formula  symmetry  case  theory  result
manganese silver indium sulfide MnAgIn₂S₄  I4̄2m  -  DFT-r2SCAN  density of states within about 0.4 eV of the Fermi level 0.297 states/eV per atom; spin polarisation near the Fermi level -48.17 %; largest spin moment on one atom 4.107 μB
B20 PtAl  P2₁3  aluminum-site germanium, 1 in 16  rVV10  density of states within about 0.4 eV of the Fermi level 0.134 states/eV per atom